thermal ALD of Ni on Ni(111) from Ni(tmeda)Cl2, then NH3, then H2, doses: 10 Pa for 2 s then 100 Pa for 10 s then 100 Pa for 10 s, with 5 s purges, tmeda: tetramethylethylenediamine by a mean-field microkinetic model on optB88-vdW//rev-vdW-DF2 (worse than guessing on published processes) (remark: this model missed its lab check; the model has no sink for the precursor's carbon, so any that stays limits growth; self-limited growth) → net number of Ni atoms deposited per unit area per cycle at 200 °C 1.5 atoms/nm², net number of Ni atoms deposited per unit area per cycle at 300 °C 3.0 atoms/nm², net number of Ni atoms deposited per unit area per cycle at 400 °C 3.7 atoms/nm²
thermal ALD of NiSi on Ni/Si-terminated NiSi(010) (axes b < a < c) from NiCl2, then SiH3Cl, doses: 10 Pa for 2 s then 100 Pa for 10 s, with 5 s purges by a mean-field microkinetic model on optB88-vdW//rev-vdW-DF2 (worse than guessing on published processes) (remark: this model missed its lab check; growth may be false or begin too cold, as the functionals may put it too far downhill; growth from the precursor alone may be false; some by-products' volatility is assumed; saturation is unsure, as dense layers rebuild the surface; unlimited, CVD-like growth from an endless supply of gas, off the film's composition, with solid NiCl2 favoured; the amount may depend on the film's assumed reach) → net number of Ni atoms deposited per unit area per cycle at 300 °C 41 atoms/nm², net number of Si atoms deposited per unit area per cycle at 300 °C 83 atoms/nm²
thermal ALD of NiSi2 on Si-terminated NiSi2(111) from Ni(dmap)2, then SiH2I2, doses: 10 Pa for 2 s then 100 Pa for 10 s, with 5 s purges, dmap: 1-dimethylamino-2-propoxide by a mean-field microkinetic model on optB88-vdW//rev-vdW-DF2 (worse than guessing on published processes) (remark: this model missed its lab check; growth from the precursor alone may be false; the model has no sink for the precursor's carbon, so any that stays limits growth; saturation is unsure, as dense layers rebuild the surface; no growth of NiSi2, with solid SiO2 favoured; that may be false, as this functional puts deposition too far uphill) → net number of Ni atoms deposited per unit area per cycle at 100 °C 0.020 atoms/nm², net number of Si atoms deposited per unit area per cycle at 100 °C 0.017 atoms/nm², net number of Ni atoms deposited per unit area per cycle at 200 °C 0.0082 atoms/nm², net number of Si atoms deposited per unit area per cycle at 200 °C 0.016 atoms/nm², net number of Si atoms deposited per unit area per cycle at 400 °C 0.00 atoms/nm²